Simulation summary

1. W4TcP5 in C2: r²SCAN density 11.44 g/cm³, energy above competing phases 16 meV/atom
2. Cs₂NaAgH₄ in I4̄, no. 82: r²SCAN density 3.91 g/cm³, energy above competing phases 19 meV/atom, cohesive energy 2.02 eV/atom
3. Bi2ZnTiO6 in I4mm: r²SCAN+rVV10 density 7.94 g/cm³, energy above competing phases 49 meV/atom, cohesive energy 4.86 eV/atom
4. Cs₃B₂C₆ in R3̄m, no. 166: r²SCAN+rVV10 density 2.26 g/cm³, cohesive energy 5.65 eV/atom, states at Fermi level 0.36 per eV per atom
5. NpNi5 in P6/mmm: r²SCAN density 11.07 g/cm³, energy above competing phases -21 meV/atom, cohesive energy 4.82 eV/atom, states at Fermi level 0.86 per eV per atom
6. delafossite copper aluminum oxide in R3̄m, no. 166: r²SCAN density 5.14 g/cm³, energy above competing phases -27 meV/atom, cohesive energy 5.58 eV/atom [measured: density = 5.104 g/cm³ (rhombohedral, X-ray)]
7. Ag₂SbTeO₇ in Imma, no. 74: r²SCAN density 6.96 g/cm³, energy above competing phases 45 meV/atom, cohesive energy 3.64 eV/atom, states at Fermi level 0.14 per eV per atom
8. BaPtGe in P213: PBE density 8.41 g/cm³, energy above competing phases -180 meV/atom, cohesive energy 4.63 eV/atom, states at Fermi level 0.22 per eV per atom
9. Mn₂OF₂ in P3̄m1, no. 164: r²SCAN+rVV10 density 4.75 g/cm³, energy above competing phases 72 meV/atom, cohesive energy 4.75 eV/atom
10. BaSnAs₂O₆ in R3̄m, no. 166: r²SCAN density 5.47 g/cm³, energy above competing phases 24 meV/atom, cohesive energy 4.72 eV/atom
11. magnesium indium selenide in I4̄, no. 82: r²SCAN+rVV10 density 4.80 g/cm³, energy above competing phases 11 meV/atom, cohesive energy 3.47 eV/atom
12. YAl₂Si₂ in P3̄m1, no. 164: r²SCAN density 3.30 g/cm³, energy above competing phases -12 meV/atom, cohesive energy 4.54 eV/atom, states at Fermi level 0.31 per eV per atom
13. Ac₂ThN₂ in P3̄m1, no. 164, spin-restricted: r²SCAN density 9.63 g/cm³, cohesive energy 5.67 eV/atom, states at Fermi level 0.836 per eV per atom
14. LaTh₂SbO₄ in P4/mmm, no. 123: PBE density 8.58 g/cm³, energy above competing phases 86 meV/atom, cohesive energy 7.14 eV/atom
15. Tl2BeTe2 in P-4m2: r²SCAN+rVV10 density 7.72 g/cm³, energy above competing phases 119 meV/atom, cohesive energy 2.98 eV/atom, states at Fermi level 0.09 per eV per atom
16. Na₂Th₄P₅ in P3̄m1, no. 164: r²SCAN+rVV10 density 6.93 g/cm³, energy above competing phases 20 meV/atom, cohesive energy 5.52 eV/atom, states at Fermi level 0.39 per eV per atom